According to r2SCAN, a Zn atom (bonded to 4 O; 2.37 Å from the defect) at interstitial H (charge +1; as a hydroxyl; nearest metals Zn at 2.4 Å, Zn at 2.4 Å, Zn at 2.4 Å, Ga at 2.4 Å and In at 2.7 Å) in amorphous InGaZnO4 of low density (5.53 g/cm³) (remark: such values missed their lab check; a learned potential made the glass) has a ⁶⁷Zn quadrupole coupling C_Q (eQV_zz/h) of 25.5 MHz and a quadrupole asymmetry parameter η of 0.62.